1. polar orthorhombic (Pca21) ZrO2 with Al on 12.5% of the cation sites and compensating vacancies on 3.12% of the O sites, with the dopants filling adjacent cation planes in turn, normal to the polar phase's a axis, stress-free, Zr28Al4O62 cell, single domain, axis 1 the long one and 3 along the polarization as counted from fluorite: PBEsol (remark: not checked against measurements; the polar phase is strongly distorted) stiffness tensor element c11 297 GPa, stiffness tensor element c22 362 GPa, stiffness tensor element c33 365 GPa, stiffness tensor element c23 132 GPa, stiffness tensor element c13 105 GPa, stiffness tensor element c12 136 GPa
2. polar orthorhombic (Pca21) HfO2 with Cd on 9.38% of the cation sites and compensating vacancies on 4.69% of the O sites, stress-free, one quasi-random Hf29Cd3O61 cell, single domain, axis 1 the long one and 3 along the polarization as counted from fluorite: LDA (remark: not checked against measurements) stiffness tensor element c11 371 GPa, stiffness tensor element c22 371 GPa, stiffness tensor element c33 367 GPa, stiffness tensor element c23 136 GPa, stiffness tensor element c13 135 GPa, stiffness tensor element c12 158 GPa